First-principles data

Formula, Space group, Functional, Bulk modulus [GPa]
calcium indium germanide Ca4InGe4, "C2/c, no. 15", r²SCAN, 51
TiCuIn, P63/mmc, r²SCAN, 112
Mn6Si2B, "P-62m, no. 189", r²SCAN, 133
La16Ni8O33, I-4, r²SCAN, 131
intermetallic VFe14Al, "Cmmm, no. 65", r²SCAN, 159
cadmium aluminum oxide Cd4Al6O13, "I-43m, no. 217", r2SCAN+rVV10, 119
Sc2V3Si4, P21/c, r²SCAN, 139
Bi3GeS6, "Cmc21, no. 36", r2SCAN+rVV10, 53
intermetallic TmNi3Ga2, "P6/mmm, no. 191", r²SCAN, 144
lutetium zirconium oxide Lu2ZrO5, "C2/c, no. 15", r²SCAN, 166
intermetallic MgPt2, "Fd-3m, no. 227", r²SCAN, 173
HfTeO5, "C2/c, no. 15", r²SCAN, 211
tetradymite-type Hf2PTe2, "R-3m, no. 166", r²SCAN, 33
CaZnBi2, I4/mmm, r²SCAN, 39
LiHoRh2, Fm-3m, r²SCAN, 111
intermetallic Th2Tl3, "P4/m, no. 83", r²SCAN, 66
CaSb2Te4, "R-3m, no. 166", r²SCAN, 23
hexagonal lanthanum oxysulfide, -, r²SCAN, 104
CaCdGe2As4, I-4, r²SCAN, 49
scandium titanium nitride ScTi4N6, "C2/m, no. 12", r²SCAN, 229
intermetallic La4Cu, "I4/m, no. 87", GGA-PBEsol, 31
calcium tin arsenide CaSnAs, "P4/nmm, no. 129", r2SCAN+rVV10, 49
silver copper aluminum sulfide AgCuAl2S4, "I-4, no. 82", r²SCAN, 79
niobium subcarbide, "Pbcn, no. 60", r²SCAN, 248